Compound & System & Method & Remark & Result \\
\hline
bare α-Al2O3(0001) & ordered monolayer of the alcohol C12H26O (R-OH → RO* + H*, R = dodecyl, H* on a surface anion), 3.41 molecules per nm², 2 per cell & r²SCAN+rVV10 on rev-vdW-DF2 geometries & this kind of calculation missed its lab check; such changes were mostly too negative & change in work function on coating (the step in the vacuum level, with no band bending) 1.12 eV \\
a-In–Ga–Zn–O with cation ratio In:Ga:Zn = 2:1:1 & O atom (bonded to 1 Ga and 2 Zn at 1.88 to 1.91 Å), undefected host, quenched structure no. 5 & HSE06 on r²SCAN geometries & such values missed their lab check; a learned potential made the glass & quadrupole coupling C_Q of ¹⁷O 4.95 MHz \\
β-Si3N4(0001) with 6.0 OH and 6.0 NH per nm², carrying the product of Ru(dmbd)(CO)3 → Ru(dmbd)(CO)2* + CO & reaction Ru(dmbd)(CO)2* + H2 → Ru(dmbd)(CO)(H2)* + CO, in-plane cell area 1.50 nm², pressure of the gas 10 Pa & transition-state theory on rev-vdW-DF2//r²SCAN+rVV10 & not checked against measurements; the adsorbed and transition states count from slightly different forms of the surface; the reference surface relaxed to a lower form; the slab has a lower form & log10 of the net rate per site in s⁻¹, ignoring competing reactions (150 °C) -16.4; log10 of the net rate per site in s⁻¹, ignoring competing reactions (250 °C) -12.7; log10 of the net rate per site in s⁻¹, ignoring competing reactions (350 °C) -10.1; log10 of the net rate per site in s⁻¹, ignoring competing reactions (450 °C) -8.3 \\
diffusion of the interstitial C along the coincidence interface of Al3Sc(111) with Ti-terminated TiN(111) & 1:4 surface unit cells, twist angle 0°, in-plane strain in TiN of -3.4% and -3.4% & RPBE & the same calculation in r2SCAN missed its lab check; an idealized interface & segregation energy from the same defect in bulk Al3Sc (negative if bound) -0.61 eV \\
appearance of F⁺ from gaseous XeF$_{2}$ under electron impact (co-products: XeF + 2 e⁻) & - & PBE0-D3(BJ)//ωB97X-D3(BJ) & not checked against measurements & thermochemical threshold energy at 0 K 19.62 eV \\
α-cristobalite SiO2(101) with 4.9 single silanols per nm² & N atom (in C9H23HfN3; bonded to 2 C and Hf) of the adsorbed product of the step O-Hf(NEtMe)3* + H → O-Hf(NEtMe)2(NMeCHMe)* + H2 (earlier: Hf(NEtMe)4 binds at O-H and loses NEtMe as HNEtMe), coverage 0.61 per nm² & r²SCAN+rVV10 & the product may have lower forms & shortest bond length N-C 1.45 Å; longest bond length N-C 1.46 Å; bond length N-Hf 2.02 Å; height above the adsorbate-free surface's top heavy atom 2.5 Å \\
a-In–Ga–Zn–O with cation ratio In:Ga:Zn = 3:2:1 & In atom (bonded to 6 O; 3.96 Å from the defect) at interstitial H (charge -1; as H on metal; nearest metals In at 1.9 Å, In at 2.0 Å, Ga at 2.8 Å, Ga at 3.0 Å and In at 3.5 Å) & LAK on r²SCAN geometries & such values missed their lab check, which had only other elements; a learned potential made the glass; the structure isn't a minimum in HSE06; usually not the lowest form at this charge & quadrupole coupling C_Q of ¹¹⁵In 215 MHz \\
low-density a-InGaZnO$_{4}$ model with ρ = 5.53 g·cm⁻³ & O atom (neighbours Zn at 1.88 Å (which has 4 O), In at 2.06 Å (5 O), In at 2.13 Å (6 O); 3.4 Å from the defect) at an O vacancy (charge +1; the missing O was bonded to 2 In and 1 Ga; nearest metals Ga at 1.3 Å, In at 1.9 Å, In at 2.7 Å, Ga at 3.3 Å and Zn at 3.6 Å) & DFT-r2SCAN & a learned potential made the glass; this form is never the stable one in HSE06 & net s spin on the atom (in its PAW sphere) 0.004 electrons; net p spin on the atom (in its PAW sphere) 0.051 electrons \\
bare Cu(100) & ordered monolayer of the phosphonic acid C11H25O3P (R-PO(OH)2 → RPO3H* + ½ H2, R = undecyl), 5.26 molecules per nm², 2 per cell & rev-vdW-DF2 & a proton has passed between the heads, so the equation gives their average form & number of gauche bonds in the tails 0 per cell; mean number of bonds to the surface 2.5 per molecule; mean bond length from the molecule's O to the surface's Cu 2.03 Å \\
amorphous Ga2O3 & Ga atom (bonded to 5 O at 1.84 to 1.99 Å), defect-free, quenched sample 3 & DFT-r2SCAN & such values missed their lab check; a learned potential made the glass & quadrupole coupling C_Q of ⁷¹Ga -17.0 MHz; field-gradient asymmetry η 0.40 \\
cubic GaP & interstitial phosphorus, charge +1, atom: Ga with 3 P at 2.22 to 2.26 Å, 2.2 Å from the defect & r²SCAN ΔSCF & such values missed their lab check, which had only other elements & core-level Ga 2p binding-energy shift (relative to the perfect crystal) 0.62 eV; initial-state part of the Ga 2p shift (relative to the perfect crystal) 0.74 eV; final-state (screening) part of the Ga 2p shift (relative to the perfect crystal) -0.12 eV \\
a-In–Ga–Zn–O with cation ratio In:Ga:Zn = 1:1:2 & O atom (bonded to 1 In, 1 Ga and 2 Zn; 3.41 Å from the defect) at interstitial H (charge -1; as a hydroxyl; nearest metals Zn at 2.6 Å, Zn at 2.6 Å, Ga at 2.6 Å, Ga at 2.6 Å and In at 2.9 Å) & DFT-r2SCAN & such values missed their lab check; a learned potential made the glass; metals trap two of the electrons, and in HSE06 such forms are almost never as stable as charge +1; includes a lasting rearrangement of the glass & quadrupole coupling C_Q of ¹⁷O 3.81 MHz; field-gradient asymmetry η 0.28 \\
clean Co(0001) & reaction MoCl5 → MoCl4* + Cl* at a full inhibitor layer of bis(dimethylamino)dimethylsilane (bound by SiMe2(NMe2)2 → SiC6H17N2* + ½ H2; 0.7 per nm²), 1.47 nm² of surface per supercell & optB88-vdW//r²SCAN+rVV10 & not checked against measurements; other bonds change too & transition-state energy (relative to the separated reactants) -4.22 eV; reaction energy (from the separated reactants to the adsorbed products) -4.92 eV \\
amorphous In-Ga oxide (In:Ga = 1:5) & Ga atom (bonded to 4 O at 1.85 to 1.89 Å) (the lower in coupling of 2 such), defect-free, quenched sample 2 & DFT-r2SCAN & such values missed their lab check; a learned potential made the glass & quadrupole coupling C_Q of ⁷¹Ga 11.8 MHz; field-gradient asymmetry η 0.83 \\
amorphous HfO$_{2}$ surface bearing 6.7 OH groups per nm² & reaction O-H* + HfCp2Cl2 → O-Hf(C5H5)Cl2* + CpH (HfCp2Cl2 = dichlorobis(cyclopentadienyl)hafnium) at a full inhibitor layer of acetylacetone (enol) (bound by Hacac + OH* → C5H7O2* + H2O; 3.3 per nm²), less one molecule per cell,, 1.19 nm² of surface per supercell & rev-vdW-DF2//r²SCAN+rVV10 & not checked against measurements; one patch of a glass that a learned potential made & reaction energy (from the separated reactants to the adsorbed products) 0.78 eV; reaction energy (from the separated reactants to the separated products) 0.40 eV \\
CH$_{2}$CHCH$_{2}$O adsorbed on the Rh (111) facet & - & rev-vdW-DF2 & - & net Bader charge on the adsorbate -0.47 e; work function change on adsorption (one adsorbate per 1.01 nm²) -0.76 eV; highest harmonic wavenumber of the adsorbate 3066 cm-1 \\